- Ru (space group P63/mmc), cleavage through a sheet of Zr on Ru sites in the (0001) plane, 3.95 Zr per nm² or 1 per 4 primitive cells of the plane, neutral cell, cut between atomic planes 2.13 Å apart: r2SCAN+rVV10 on r2SCAN geometries (remark: not checked against measurements) change in unrelaxed cleavage energy per Zr atom with respect to the pristine crystal -0.76 eV, σ_max of the rigid traction–separation curve (estimated at the r²SCAN peak position) 37.7 GPa, relative change in peak traction compared with the pure crystal, estimated at the r2SCAN peak opening -10.3 %